First-principles data

At the r²SCAN+D3(BJ) level, AcScSO6 (P312) shows a m_e* of 0.56 mₑ.
At the PBE0 level, RbLi2AsBr6 (R-3) shows a calculated smallest valence-to-conduction band gap at the same k-point of 4.717 eV.